Computed values

compound; symmetry; method; calculated band gap [eV]
trigonal Cd₅HgS₃Se₃; P3m1; HSE06; 1.16